First-principles data

Formula	Symmetry	System	Theory	Remark	Result
AlGa<sub>2</sub>PAs<sub>2</sub>	C2	neutral As-site vacancy (V<sub>As</sub>) (site 3 of 4), simulation box of 48 atoms	DD-r2SCANH	doubtful	computed widest band gap in the vicinity of the Fermi level 0.849 eV
Sn<sub>2</sub>CaTe<sub>3</sub>(010) slab	Immm	9.4 Å thin film	DFT-LDA	-	E<sub>vac</sub> − E<sub>VBM</sub> 4.42 eV